First-principles data

At the LAK on r2SCAN geometries level, an O atom (neighbours Ga at 1.88 Å (which has 4 O), Ga at 1.89 Å (4 O), In at 2.17 Å (5 O); H at 2.22 Å; 2.22 Å from the defect) at interstitial H (charge 0; as H on metal; nearest metals Zn at 1.8 Å, Ga at 2.1 Å, Ga at 2.4 Å, Ga at 2.6 Å and Ga at 3.3 Å) in amorphous InGaZnO4 (cooled at 3 K/ps) (remark: a learned potential made the glass; the structure isn't a minimum in HSE06; this form is never the stable one in HSE06) shows a s contribution to the local spin moment in the PAW sphere of 0.005 electrons and an on-site p spin magnetisation within the PAW radius of 0.071 electrons.